| Formula | Symmetry | Theory | Result |
|---|---|---|---|
| Cd3ZnTe4 | P-43m | HSEsol | computed band gap 1.64 eV |
| Nb3Mo | Fm-3m | r²SCAN | volume 17.3 Å³/atom |
| GdSbTe3 | R3m | r²SCAN | computed band gap 1.02 eV |
| Ba4Nb3O12 | P63mc | HSE | computed band gap 0.00 eV |